First-principles data

Q: What does DFT (LDA) give for Sn3Ge3Se3STe2 [Cm, #8] (remark: doubtful: it includes the strain energy of another functional's geometry)?
A: The ΔE_mix vs. Cm Sn3Ge3Se4Te2 and Cm Sn3Ge3S4Te2 is -2.544 meV/atom.